Calculated properties

triclinic Fe2 Mg2 O24 P5 Ti2 V1 (P1) by r2SCAN+U => E_f -2.62 eV atom⁻¹
LiNb5O8 (P21/c) by r2SCAN meta-GGA => K_0 114 GPa